DFT results

According to optB88-vdW, Au at the Rh position (Au<sub>Rh</sub>) in monoclinic RhCoCuAl<sub>3</sub> (C2, no. 5) (substituted fraction x = 1/4) has a density of states N(E) averaged over approximately E<sub>F</sub> ± 0.4 eV of 0.430 states/eV per atom.
At the CHGNet 0.3.0 (machine-learned potential) level, the (10-10) surface of NaTl2CrCl6 (P-3m1) (11.9 Å film) shows a surface energy σ of 0.04 J m-2.
At the DFT-PBEsol level, Hf at the Y position (Hf<sub>Y</sub>) (18-fold site) in hexagonal YPd<sub>3</sub>AuB (P6/mmm, no. 191) (substituted fraction x = 1/6) shows a substitution energy E<sub>sub</sub> of 1.59 eV.
At the r2SCAN+SOC level, monoclinic Hf<sub>10</sub>PtSb<sub>5</sub> (C2, no. 5) shows a density of states N(E) averaged over approximately E<sub>F</sub> ± 0.4 eV of 0.591 states/eV per atom.
At the DFT-r2SCAN level, monoclinic chromium tetraphosphide (C2/c, no. 15) shows an atomic volume of 14.9 Å3/atom.
According to optB86b-vdW, the (001) orthorhombic V<sub>2</sub>Ru<sub>2</sub>Ga surface (Cmcm, no. 63) (8.3-Å-thick slab) (remark: doubtful: it includes the strain energy of another functional's geometry) has a surface energy σ of 2.63 J m-2.
According to DFT-PBEsol, FeCo3Ga4 (P4/mmm) has an atomic volume of 11.5 Å3/atom.
According to r2SCAN+D4, an atomically thin sheet of triclinic LiCN<sub>4</sub>H<sub>2</sub>O (P-1, no. 2) (2-layer slab) (remark: doubtful) has a hole conductivity effective mass (directional harmonic mean) of 7.901 m₀.
At the r2SCAN+D3(BJ) level, Si at the Ga position (Si<sub>Ga</sub>) in tetragonal AuZn<sub>4</sub>Ga (P4/mmm, no. 123) (substituted fraction x = 1/4) (remark: doubtful) shows a substitution energy E<sub>sub</sub> of 0.64 eV.
At the DFT-HSE06 level, Pd4CuSn (C2/m) shows a theoretical energy gap of 0.00 eV.
According to HISS, the (001) surface of Mn2Ni4Zn3 (C2/m) (22.1 Å film) has a theoretical energy gap of 0.00 eV.
At the r2SCAN+rVV10 level, a neutral O vacancy (V<sub>O</sub>) in cubic Ra<sub>2</sub>FeTaO<sub>6</sub> (Fm-3m, no. 225) (40-atom host supercell, chemical potentials taken from the elemental phases) (remark: not the ground state) shows a formation energy of 4.49 eV.
At the DFT-r2SCAN level, the (101) surface of Sc3Ir2Zn (P4/mmm) (12.1 Å film) shows a theoretical energy gap of 0.00 eV.
According to DFT-HSE06, monoclinic NbVW<sub>2</sub>O<sub>10</sub> (C2, no. 5) (remark: doubtful) has a theoretical energy gap of 1.39 eV.
At the DFT-HSE06 level, the (100) orthorhombic BeZn<sub>2</sub>Te<sub>3</sub> surface (Imm2, no. 44) (4.2-Å-thick slab) shows a mean distance to the closest neighbouring atom of 2.437 angstrom, a slab thickness d between the centres of the outermost atoms of 2.507 angstrom and a closest atom–atom distance of 2.346 angstrom.
At the DFT-HSE06 level, Ag substituting for Hg (site 2 of 4) in Hg8STe7 (Fmm2) (1 in 16) shows a substitution energy E<sub>sub</sub> of 0.71 eV.
According to DFT-HSE06, Ta at the Zr position (Ta<sub>Zr</sub>) in cubic Zr<sub>2</sub>TiAl (Fm-3m, no. 225) (substituted fraction x = 1/16) (remark: doubtful) has a cell spin magnetic moment of 20.39 μ_B.
According to BEEF-vdW, orthorhombic CoSe2 (Pnnm) has a density of states N(E) averaged over approximately E<sub>F</sub> ± 0.2 eV of 0.855 states/eV per atom.
According to DFT-r2SCAN, Sn at the P position (Sn<sub>P</sub>) (site 3 of 3) in monoclinic In<sub>5</sub>AlP<sub>6</sub> (C2, no. 5) (substituted fraction x = 1/18) has a unit-cell edge length a of 13.12 angstrom, a lattice parameter b of 5.845 angstrom, a c-axis length of 8.326 angstrom, an avg. dopant–NN distance (4 neighbors) of 2.712 angstrom and a change in average atomic volume of 1.938 %.
According to DFT-HSE06, a (11-20) thin film of BaRhTeO<sub>6</sub> (roughly 8 angstroms thick, using the ordered phase's crystallographic axes, outermost oxygen atoms replaced by sulfur) has a density of states N(E) averaged over approximately E<sub>F</sub> ± 0.2 eV of 0.200 states/eV per atom, a spin polarization near the Fermi level of 100 % and a highest spin magnetic moment among all atomic sites of 0.264 μ_B.
At the OFR2 level, tetragonal PtNi<sub>2</sub>Cu<sub>3</sub>Al<sub>6</sub> (P4mm, no. 99) shows a density of states N(E) averaged over approximately E<sub>F</sub> ± 0.4 eV of 0.259 states/eV per atom.
At the HSE12 level, a (100) film of Cs2MoOF5 (about 10 Å thick ({110} on the underlying cubic axes), with Br for the outermost F) shows an ionisation energy of 6.64 eV.
At the GAM level, monoclinic CdHgZn<sub>2</sub>Te<sub>2</sub>Se<sub>2</sub> (Pm, no. 6) shows an atomic volume of 31.7 Å3/atom.
According to SOGGA, the (100) tetragonal LaPdNiGe<sub>2</sub> surface (P4/nmm, no. 129) (4.2-Å-thick slab) has a work function φ of 3.95 eV.